First-principles data

Task: estimate the rev-vdW-DF2 result for neutral hydrogen in an interstitial position in In3Ga3PSb5 (Cm, No. 8) (36-atom supercell, elemental reference states) (remark: doubtful: it includes the strain energy of another functional's geometry).
Answer: formation energy 1.12 eV

Task: estimate the DFT (LDA) result for a neutral sulfur-site vacancy (5-fold site) in Sr2SiS4 (Ama2, No. 40) (28-atom supercell, elemental reference states) (remark: doubtful: it includes the strain energy of another functional's geometry).
Answer: formation energy 3.68 eV

Q: What does r²SCAN+D4 give for a neutral selenium-site vacancy (site 2 of 2) in ordered ZnS0.5Se0.5 (Pmc2_1, No. 26) (32-atom supercell, elemental reference states)?
A: The formation energy is 3.64 eV.

Task: estimate the TM result for a neutral hafnium-site vacancy in hafnium palladium germanide (HfPdGe) (P6_3mc, No. 186) (36-atom supercell, elemental reference states) (remark: doubtful: it includes the strain energy of another functional's geometry).
Answer: formation energy 3.56 eV

Q: What does PET-OMAD-S (machine-learned potential) give for a neutral nitrogen-site vacancy (site 3 of 3) in tantalum tungsten nitride (TaW4N5) (P-6m2, No. 187) (40-atom supercell, elemental reference states)?
A: The formation energy is 0.48 eV.

Task: estimate the hybrid DFT (HSE06) result for a neutral indium-site vacancy in intermetallic ScIn (P4/mmm, No. 123) (32-site supercell, μ_Sc at the Sc-rich limit) (remark: doubtful: it includes the strain energy of another functional's geometry).
Answer: formation energy 1.20 eV

Task: estimate the r²SCAN+SOC result for a neutral gallium antisite on the ruthenium site in intermetallic RuPdGa2 (Fm-3m, No. 225) (32-atom supercell, elemental reference states).
Answer: formation energy 1.73 eV

Task: estimate the N12 result for a neutral Sr vacancy in Sr2Cu4GeAs3 (P-4m2) (30-atom cell, from the pure elements) (remark: doubtful: it includes the strain energy of another functional's geometry).
Answer: formation energy 3.49 eV